Simulation summary

TaNb [Cmme, no. 67], on the lattice of TaW
functional: r2SCAN+SOC
theoretical band gap: 0.0 eV

NaCd$_2$GaSe$_2$S$_2$ [Fmm2, no. 42]
functional: N12
m$_e$*: 0.17 m_0

ZnAl2GeO6 [R3]
functional: QSGW
theoretical lowest direct bandgap: 7.464 eV

SOF2 [P1]
functional: PET-OMat-S+D3(BJ) (machine-learned potential)
min. optical phonon freq. at Γ (imag. as negative): 56.08 cm-1

Ag6TeO6 [R-3]
functional: hybrid DFT (HSE06)
remark: doubtful: it relaxed to a cell whose proportions differ from the given one's by over 8%
theoretical band gap: 1.2 eV

YZn2SbO6 [R3]
functional: r2SCAN+D3(BJ)
m$_e$*: 0.33 m_0

hcp cadmium, -2.25% uniaxial strain along [11-20], other dimensions held
functional: MACE-MPA-0 (machine-learned potential)
min. optical phonon freq. at Γ (imag. as negative): 30.12 cm-1

LiAgGa$_2$Te$_4$ [I-4, no. 82]
functional: DFT (r2SCAN)
m$_e$*: 0.16 m_0

PbSn$_5$Te$_6$ [C2/m, no. 12]
functional: TPSS
remark: doubtful: it includes the strain energy of another functional's geometry
formation energy: -0.3 eV/atom

TaTiSb [P4/nmm, no. 129]
functional: DFT (r2SCAN)
average volume per atom: 19 Å3/atom

Ca2BeN2 [I4/mmm]
functional: DFT-PBEsol
theoretical band gap: 1.0 eV

Hf$_3$TiCN$_3$ [Pm-3m, no. 221]
functional: AM05
DOS within ~0.2 eV of E$_F$: 0.347 states/eV per atom

Zr$_3$AgZn$_2$ [P4mm, no. 99]
functional: DFT-PBEsol
(ρλ)_ab: 14.69 10⁻¹⁶ Ω m²
ρ$_0$ × λ (∥ c): 29.79 10⁻¹⁶ Ω m²
Hill-averaged Poisson ratio: 0.351
polycrystalline P-wave velocity: 4.461 km s⁻¹
speed of sound (shear waves, polycrystal): 2.139 km s⁻¹
Θ$_D$ (elastic): 271.0 K

potassium sulfate [I4/mmm, no. 139]
functional: DFT (r2SCAN)
formation energy: -1.1 eV/atom
experiment: K2SO4 (Pnma): formation enthalpy = -1434 kJ/mol (298 K)

Ni$_6$AlAs [P4/mmm, no. 123]
functional: DFT-PBEsol
remark: doubtful
phonon resistivity ρ$_{ph}$ perpendicular to c at T = 300 K: 35.22 uOhm cm
phonon-limited electrical resistivity ρ$_c$ at 300 K: 36.07 uOhm cm
electron-phonon coupling constant λ: 0.127
electronic mean free path at T = 300 K: 7.790 nm

TlGa3Al2N6 [P3m1]
functional: HISS
average volume per atom: 12 Å3/atom

AlNbO4 [I-4m2]
functional: LDA (VWN)
theoretical lowest direct bandgap: 1.911 eV

In2Ga2N3As [P3m1]
functional: DFT-PBEsol
DOS within ~0.2 eV of E$_F$: 0.096 states/eV per atom
polycrystalline shear modulus in the Voigt-Reuss-Hill approximation: 46.08 GPa
VRH-averaged elastic modulus E: 122.0 GPa
elastic constant C$_{11}$: 180.7 GPa
elastic constant C$_{12}$: 81.67 GPa
elastic constant C$_{13}$: 74.59 GPa

Ba$_2$Sn$_3$O$_8$ [C2/m, no. 12]
functional: DFT (r2SCAN)
average volume per atom: 16 Å3/atom

MgZnO2 [I41/amd], at 2.5 GPa
functional: DFT (r2SCAN)
average volume per atom: 9 Å3/atom

In$_2$Al$_2$PSb$_2$As [C2, no. 5], on the lattice of Ga2Al2PSb2As
functional: hybrid DFT (HSE06)
theoretical lowest direct bandgap: 1.921 eV

half-Heusler MgPtSb [F-43m]
functional: DFT (r2SCAN)
DOS within ~0.4 eV of E$_F$: 0.408 states/eV per atom
polycrystalline shear modulus in the Voigt-Reuss-Hill approximation: 37.91 GPa
VRH-averaged elastic modulus E: 101.7 GPa
elastic constant C$_{11}$: 150.2 GPa
elastic constant C$_{12}$: 84.55 GPa
elastic constant C$_{44}$: 41.75 GPa

SbAl$_3$As$_4$ [P3m1, no. 156]
functional: PET-OMAD-S (machine-learned potential)
remark: without LO-TO splitting
highest Γ-point phonon frequency: 363 cm-1

Ti$_2$NbMg [P4/mmm, no. 123], on the lattice of Ti2NbIn
functional: hybrid DFT (HSE06)
DOS within ~0.2 eV of E$_F$: 0.935 states/eV per atom
average band velocity magnitude at E$_F$: 3.313 10⁵ m/s

V$_3$Se$_2$ [I4/mmm, no. 139]
functional: DFT (LDA)
average volume per atom: 16 Å3/atom

ScInN$_2$ [P-3m1, no. 164]
functional: DFT (LDA)
hole conductivity effective mass (directional harmonic mean): 0.412 m_0

Na$_2$PdSe$_2$ [Cmc2$_1$, no. 36]
functional: evGW@r2SCAN
theoretical band gap: 2.1 eV

Cd$_4$SSe$_2$Te [R3m, no. 160]
functional: hybrid DFT (HSE06)
DOS within ~0.2 eV of E$_F$: 0.103 states/eV per atom

CsCuSe [Cmcm, no. 63]
functional: optPBE-vdW
bulk modulus: 15 GPa

InGaSSe [P3m1]
functional: PET-OMat-S+D3(BJ) (machine-learned potential)
average volume per atom: 25 Å3/atom

PZT 50/50 [Cm, no. 8], -1.5% biaxial strain in the (010) plane
functional: hybrid DFT (HSE06)
remark: without LO-TO splitting
highest Γ-point phonon frequency: 763 cm-1

TaRu2In [Fm-3m]
functional: HSE12s
average volume per atom: 16 Å3/atom